Calculated properties

When a C adatom with one dangling bond and three Si back-bonds, positioned over a second-layer C, near the 4H-SiC/SiO2 interface on the polar faces (0.5 Å into the amorphous SiO2 from interface 1, the Si face, (0001), of 4H-SiC against SiO2, total charge 0, reaction: among the atoms of C• + H2O, a step that breaks Si-C and O-H and forms C-H) is calculated with r2SCAN+rVV10 (remark: one path at one site in one model; the start is hardly a minimum; not checked against measurements), the reaction energy is -3.27 eV.
When a near-interface As dangling bond back-bonded to three Ga atoms in HfO2/GaAs(110) (1.2 Å into the GaAs from interface 2, the lower (110) face of GaAs against HfO2, total charge 0, reaction: As• + H2O → As-OH + H) is calculated with DFT (r2SCAN) (remark: one path at one site in one model; the released atom ends up bonded, not free; an end point may not be fully relaxed; the end is hardly a minimum; the path dips below its start; not checked against measurements), the reaction energy is 2.02 eV.
When an O vacancy near the interface of amorphous ZrO2 on amorphous Al2O3 (0.6 Å into the amorphous ZrO2 from interface 1, total charge 0, reaction: the O vacancy + H2 → 2 H on its cations) is calculated with DFT (r2SCAN) (remark: one path at one site in one model; the H2 is bound to the site; an end point may not be fully relaxed; the start is hardly a minimum; not checked against measurements), the reaction energy is -1.11 eV.
We ran HISS on an unsaturated bond on a Si atom bonded to three other Si atoms, close to the interface of SiO2 on Si(001), model 3 (0.8 Å into the Si from interface 2, total charge 0, reaction: Si• + H2O → Si-OH + H) (remark: one path at one site in one model; the bonds that change differ from those named; the released atom ends up bonded, not free; the reactants have a lower arrangement; the products have a lower arrangement; not checked against measurements) and found that its reaction energy is -0.03 eV.
When a regular Ga-O bond near the interface of Al2O3 on GaN(0001) (0.1 Å into the amorphous Al2O3 from interface 1, the Ga face, (0001), of GaN against Al2O3, total charge 0, reaction: Ga-O + H2O → Ga-OH + H-O) is calculated with hybrid DFT (HSE06) (remark: one path at one site in one model; an end point may not be fully relaxed; the path dips below its start; not checked against measurements), the reaction energy is -0.07 eV.
When a near-interface Si dangling bond with one Si–Si and two Si–O back bonds in a stack of SiO2 on Si0.75Ge0.25(110) coherently strained to Si (1.4 Å into the amorphous SiO2 from interface 1, total charge 0, reaction: Si-Cl + H2O → Si-OH + HCl) is calculated with r2SCAN+rVV10 (remark: one path at one site in one model; not checked against measurements), the reaction energy is -0.03 eV.
When an As dangling bond with mixed Al/Ga/In back bonds (one of each) near the As-terminated In0.5Ga0.5As(001)/Al2O3 interface (1.1 Å into the In0.5Ga0.5As from interface 1, the upper As-terminated (001) face of In0.5Ga0.5As against Al2O3, total charge 0, reaction: among the atoms of As• + NH3, a step that breaks As-As and N-H and forms As-H and As-N) is calculated with HISS (remark: one path at one site in one model; an end point may not be fully relaxed; not checked against measurements), the reaction energy is 0.74 eV.
When a threefold-coordinated Ga atom with one dangling bond and three N neighbours, near the interface between SiO2 and the polar faces of GaN (0.7 Å into the GaN from interface 1, the Ga face, (0001), of GaN against SiO2, total charge 0, reaction: among the atoms of Ga• + H2S, a step that breaks Ga-O, Ga-O and S-H and forms Ga-H and Ga-S) is calculated with LC-ωPBE (remark: one path at one site in one model; not checked against measurements), the reaction energy is -1.35 eV.
When a regular Al-O bond near the interface of an amorphous Al2O3 film on SnO(001) (0.4 Å into the amorphous Al2O3 from interface 1, total charge 0, reaction: Al-O + HF → Al-F + H-O) is calculated with r2SCAN+rVV10 (remark: one path at one site in one model; the bonds that change differ from those named; an end point may not be fully relaxed; may include a change elsewhere in the stack; the path dips below its start; not checked against measurements), the reaction energy is -0.91 eV.
When a vacant N site near the interface of SiO2 on both polar faces of Al0.25Ga0.75N (0.7 Å into the Al0.25Ga0.75N from interface 2, the N face, (000-1), of Al0.25Ga0.75N against SiO2, total charge +1, reaction: among the atoms of the N vacancy + H2, a step that breaks Al-H, Ga-H, Ga-H and Si-H and forms Al-H, Ga-H, Ga-H and Si-H) is calculated with DFT (r2SCAN) (remark: one path at one site in one model; not checked against measurements), the reaction energy is 0.00 eV.